Calculated properties

With r2SCAN+rVV10, we obtain for a polar o-phase (Pca21) HfO₂ (101) film with 8 layers of metal ions and vacuum on both sides (c as the polar axis, uptake of 4 H₂O per surface plus transfer of 1 H⁺ from the positive to the negative surface, cell area 36 Å²) (remark: not checked against measurements) an effective CN in cation plane 1, counted from the surface toward which the polarization points of 6.2, an effective CN in cation plane 2, counted from the surface toward which the polarization points of 7.2, an effective CN in cation plane 3, counted from the surface toward which the polarization points of 6.8, an effective CN in cation plane 4, counted from the surface toward which the polarization points of 6.8, an effective CN in cation plane 5, counted from the surface toward which the polarization points of 6.8 and an effective CN in cation plane 6, counted from the surface toward which the polarization points of 6.8.
With r2SCAN+rVV10, we obtain for a free-standing (112) slab of tetragonal (P42/nmc) ZrO₂ with 4 cation layers (bare slab, Miller indices for a 3.6 × 3.6 × 5.2 Å cell) (remark: not checked against measurements; the film left that phase as it relaxed, and what it became depends on the search) an ECoN in cation layer 1 from the surface (mean of both sides) of 5.5 and an ECoN in cation layer 2 from the surface (mean of both sides) of 6.4.
With r2SCAN+rVV10, we obtain for a free-standing (011) film of 4 cation layers cut from polar orthorhombic (Pca21) Hf0.5Zr0.5O2 (polar axis c, Hf and Zr in alternate planes, with 1 × (OH⁻ added on the positive face and H⁺ added on the negative face) per 37 Å² cell) (remark: not checked against measurements) an effective CN in cation plane 1, counted from the surface toward which the polarization points of 5.7, an effective CN in cation plane 2, counted from the surface toward which the polarization points of 6.5, an effective CN in cation plane 3, counted from the surface toward which the polarization points of 6.7 and an effective CN in cation plane 4, counted from the surface toward which the polarization points of 5.2.